First-principles data

With rSCAN, we obtain for intermetallic PdAuSn$_{2}$ in No. 164 (-1.5% uniaxial strain along [0001]) a calculated electronic band gap of 0.0 eV.